Compound  Space group  Functional  Shear modulus of elasticity [GPa]  Elastic modulus [GPa]  measured
Cs3Mn2Se4  C2/c, No. 15  r2SCAN meta-GGA  5  13  -
orthorhombic calcium dichloride  Pnnm, No. 58  r2SCAN meta-GGA  14  34  -
Sr2SBr2  R-3m  r²SCAN+rVV10  12  30  -
nickel rhodite (NiRh2O4)  Imma, No. 74  r²SCAN+U  51  142  -
Ag2SbXeF11  C2/c, No. 15  r²SCAN+rVV10  13  33  -
CdFe2S4  P-3m1, No. 164  r2SCAN meta-GGA  14  35  -
Be2Al3BO8  P21/m, No. 11  r2SCAN meta-GGA  161  395  -
rock salt chromium mononitride  -  r2SCAN meta-GGA  194  468  Young's modulus 400 GPa (298 K)
LiNiMnRuO6  R3, No. 146  r²SCAN+U  81  206  -
V2FeC2  I4/mmm, No. 139  r2SCAN meta-GGA  115  296  -
rock-salt LiCl  Fm-3m  r²SCAN+rVV10  26  62  shear modulus 19.23 GPa (NaCl structure, polycrystal, 298 K, Voigt-Reuss-Hill average of single-crystal constants, from single-crystal elastic constants), Young's modulus 47.97 GPa (NaCl structure, polycrystal, 298 K, Voigt-Reuss-Hill average of single-crystal constants, from single-crystal elastic constants)
W2OsC  R-3m, No. 166  r2SCAN meta-GGA  183  466  -
praseodymium(III) hydride (PrH3)  Pnnm, No. 58  r2SCAN meta-GGA  44  110  -
AuIrO2  R-3m, No. 166  r2SCAN meta-GGA  48  132  -
FeIr3  I-43m  r2SCAN meta-GGA  157  401  -
Li5Fe3Zr2Ti2O15  C2/c, No. 15  r2SCAN meta-GGA  42  111  -
Ag2TaXeF11  Cm  r²SCAN+rVV10  13  35  -
RbYO2  R-3m  r2SCAN meta-GGA  52  130  -
La2Co3  Cmce, No. 64  r2SCAN meta-GGA  15  41  -
orthorhombic lanthanum titanium trioxide  -  r²SCAN+U  66  174  -
Ni2Si3P  Pn-3m, No. 224  r2SCAN meta-GGA  28  79  -
CaHg3As6O18Br2  P-1  r²SCAN+rVV10  31  77  -
Zn2MoTc2N6  Cm, No. 8  r2SCAN meta-GGA  90  240  -
V3O4  Fd-3m  r2SCAN meta-GGA  60  164  -